crystal & case & functional & remark & shortest edge of the pseudocubic cell [Å] & middle edge of the pseudocubic cell [Å] & longest edge of the pseudocubic cell [Å] \\
\hline
antipolar orthorhombic (Pbca) ZrO2 with La on 12.5% of the cation sites and compensating vacancies on 3.12% of the O sites, with the dopants filling adjacent cation planes in turn, normal to the polar phase's a axis & stress-free, Zr28La4O62 cell & PBEsol & not checked against measurements & 5.092 & 5.147 & 5.312 \\
antipolar orthorhombic Pbca HfO$_2$ & clamped to the polar phase's (101) plane at -2% biaxial strain, in its own lowest orientation & r²SCAN+rVV10 & not checked against measurements & 4.918 & 5.033 & 5.212 \\
polar orthorhombic HfO$_2$ with Ce substituting for 6.25% of the cations & clamped to the polar phase's (111) plane at +3% biaxial strain, in its own lowest orientation, one quasi-random Hf30Ce2O64 cell & PBEsol & not checked against measurements & 5.115 & 5.119 & 5.317 \\
Al-substituted Pbca HfO$_2$ (antipolar orthorhombic), Al/(all cations) = 6.25%, compensating O vacancy site fraction = 1.56% & clamped to the polar phase's (111) plane at +1% biaxial strain, in its own lowest orientation, one quasi-random Hf30Al2O63 cell & r2SCAN & not checked against measurements & 5.022 & 5.050 & 5.236 \\
Pca2₁ Hf$_{0.5}$Zr$_{0.5}$O$_2$ with 3.12% Mg on cation sites, compensated by vacancies on 1.56% of O sites & clamped to the polar phase's (111) plane at +2% biaxial strain, in its own lowest orientation, one quasi-random Zr16Hf15MgO63 cell & PBEsol & not checked against measurements & 5.079 & 5.095 & 5.282 \\
monoclinic ZrO$_2$ (P21/c) & clamped to the polar phase's (001) plane at +3% biaxial strain, in its own lowest orientation & PBEsol & not checked against measurements & 5.105 & 5.202 & 5.415 \\
monoclinic (P21/c) ZrO2 with Ta on 3.12% of the cation sites and N on 1.56% of the anion sites & stress-free, one quasi-random Zr31TaO63N cell & HSE06 & not checked against measurements & 5.145 & 5.190 & 5.322 \\
tetragonal P42/nmc HfO$_2$ with Y substituting 6.25% of the cation sites and charge-compensating vacancies on 1.56% of the O sites & clamped to the polar phase's (001) plane at -2% biaxial strain, in its own lowest orientation, one quasi-random Hf30Y2O63 cell & r2SCAN & not checked against measurements & 4.945 & 5.127 & 5.156 \\